First-principles data

1. OsGe2 (space group Cmce, no. 64): r²SCAN+rVV10 formation energy 0.03 eV per atom
2. Mg6TiO8 (space group C2): HSE06 (on a learned potential's structures, which DFT didn't relax again where its forces were small, with any size correction from that potential's own relaxations, and in HSE06's lattice) migration barrier for interstitial Cu along the easiest path, by HSE06 0.47 eV
3. Pt4Te7 (space group P3m1, no. 156): r²SCAN+rVV10 density 9.37 g/cm³, energy above competing phases 122 meV/atom, cohesive energy 4.12 eV/atom, states at Fermi level 0.40 per eV per atom
4. ScRhV2O8 (space group Pnnm, no. 58): r²SCAN+U magnetic moment 0.00 μB per atom
5. HgSbAs (space group R3m, no. 160): r²SCAN+D4 barrier to sliding 2.97 meV/Å², barrier to sliding, at the harder gap if there are two 2.97 meV/Å²
6. Li3SrCaPN4 (space group P21, no. 4): r2SCAN magnetic moment 0.00 μB per atom
7. La3Cu3Bi4 (space group I-43d, no. 220): r²SCAN+rVV10 magnetic moment 0.00 μB per atom
8. Al2Se3 (space group Imm2): r2SCAN density 3.81 g/cm³, energy above competing phases -40 meV/atom, cohesive energy 3.95 eV/atom; vs measured: Al2Se3 (defect wurtzite, P63mc): density 3.91 g/cm³; Al2Se3 (phase not stated): cohesive energy 3.93 eV per atom (heats of formation)
9. NiCo2AsTe2 (space group Cmcm, no. 63): r2SCAN density 7.31 g/cm³, energy above competing phases 130 meV/atom, cohesive energy 3.65 eV/atom, states at Fermi level 0.31 per eV per atom
10. Na2CdO2 (space group I4/mmm, no. 139), neutral cadmium vacancy: r2SCAN change of the net moment by a vacancy 0.00 μB
11. GaTi4O3 (space group P-3m1, no. 164): r2SCAN volume 13.0 Å³ per atom
12. ordered Zr3Ge0.5Si0.5 (space group Amm2, no. 38): r2SCAN shear modulus 50 GPa, Young's modulus 131 GPa
13. Ti2Si (space group I4/mcm, no. 140): r2SCAN magnetic moment 0.00 μB per atom
14. NaPt (space group P4/mmm, no. 123): r2SCAN bulk modulus 90 GPa
15. Zr2SnO5 (space group P21, no. 4): r2SCAN density 5.93 g/cm³, energy above competing phases 83 meV/atom, cohesive energy 6.68 eV/atom
16. LuMgAlO4(101) surface (space group Pnma, no. 62), against: GaN: r2SCAN semilocal ionisation energy 6.66 eV, semilocal electron affinity 2.24 eV
17. Rb5Ti4O6F9 (space group Cm, no. 8): HSE06 formation energy -3.14 eV per atom
18. NiRhPb3 (space group Pnma, no. 62): PBEsol magnetic moment 0.00 μB per atom
19. CdZnAs4 (space group P21/c): HSE06 calculated least direct gap 0.95 eV, calculated band gap with spin-orbit coupling 0.92 eV, density 5.17 g/cm³, energy above competing phases -8 meV/atom
20. LiYF4 (space group I41/a): r2SCAN hole self-trapping energy 1.79 eV, depth of the self-trapped hole's level 4.25 eV
21. ZnBe3Te4 (space group Pmn21, no. 31): HSE06 calculated least direct gap 2.77 eV, calculated band gap with spin-orbit coupling 2.25 eV, density 5.24 g/cm³, energy above competing phases 16 meV/atom
22. KGaBr4 (space group R3c, no. 161): r²SCAN+rVV10 shear modulus 3 GPa, Young's modulus 9 GPa
23. Li2ThTe3 (space group Fddd, no. 70): r2SCAN density 5.80 g/cm³, energy above competing phases -5 meV/atom, cohesive energy 3.96 eV/atom
24. ScFeP (space group Pnma, no. 62), compare: mixture: RPBE against the same mixture relaxed again energy in RPBE above the mixture of its competing phases -5 meV per atom